We ran optB86b-vdW on a 0°-aligned GaS bilayer with one layer shifting laterally from AbbA BccB to AbbA CaaC registry (under a vertical pressure of 2 GPa, sites lettered from the bottom, anions in capitals) (remark: not checked against measurements) and found that its shear domain wall energy (Frenkel-Kontorova model) is 0.999 eV/nm, its line energy of a tensile domain wall in the Frenkel-Kontorova model is 1.612 eV/nm and its Frenkel–Kontorova soliton width for a tensile wall is 4.76 nm.
When a parallel bilayer of WGe2N4 sliding from AbBcBbA BcCaCcB to AbBcBbA CaAbAaC stacking (sites lettered from the bottom, anions in capitals) is calculated with r2SCAN+rVV10 (remark: not checked against measurements), the shear domain wall energy (Frenkel-Kontorova model) is 1.804 eV/nm, the line energy of a tensile domain wall in the Frenkel-Kontorova model is 3.069 eV/nm and the Frenkel–Kontorova soliton width for a tensile wall is 10.01 nm.
We ran rev-vdW-DF2 on a bilayer of α-In2Se3-type In2S3 (fourfold side down) on α-In2Se3-type In2S3 (fourfold side up) sliding from AcBbA BcCaB to AcBbA CaAbC stacking (under a vertical pressure of 1 GPa, sites lettered from the bottom, anions in capitals) (remark: not checked against measurements; a layer's own planes slip at some shifts, so it may keep its form only by symmetry) and found that its shear domain wall energy (Frenkel-Kontorova model) is 0.833 eV/nm, its line energy of a tensile domain wall in the Frenkel-Kontorova model is 1.470 eV/nm and its Frenkel–Kontorova soliton width for a tensile wall is 5.10 nm.
We ran r2SCAN+rVV10 on a parallel bilayer of WSi2N4 sliding from AbBcBbA BcCaCcB to AbBcBbA CaAbAaC stacking (at +2% biaxial strain, sites lettered from the bottom, anions in capitals) (remark: not checked against measurements) and found that its shear domain wall energy (Frenkel-Kontorova model) is 1.764 eV/nm, its line energy of a tensile domain wall in the Frenkel-Kontorova model is 2.868 eV/nm and its Frenkel–Kontorova soliton width for a tensile wall is 11.03 nm.
We ran r2SCAN+rVV10 on Al2Se3 bilayer of the α-In2Se3 type, fourfold faces on the outside, going from AbBcA BaCcB to AbBcA CbAaC stacking by sliding (sites lettered from the bottom, anions in capitals) (remark: not checked against measurements) and found that its shear domain wall energy (Frenkel-Kontorova model) is 0.748 eV/nm, its line energy of a tensile domain wall in the Frenkel-Kontorova model is 1.279 eV/nm and its Frenkel–Kontorova soliton width for a tensile wall is 8.36 nm.